pristine Ir(111), surface Ir atom (bonded to 9 Ir, and to N of the adsorbate; 0.2 Å above the adsorbate-free surface's top heavy atom; one of 3 alike) beside intact adsorbed HfCp(NMe2)3, at a coverage of 0.98/nm² by r2SCAN on r2SCAN+rVV10 geometries → Bader atomic charge q(Ir) in the electronic ground state -0.01 e, net Bader charge of the core-ionized iridium atom, core-hole charge included -0.15 e